{"formula": "CaLaNiCu", "sg": "Amm2", "xc": "vdW-DF-cx", "remark": "doubtful: it includes the strain energy of another functional's geometry", "formation energy per atom [eV atom⁻¹]": -0.14}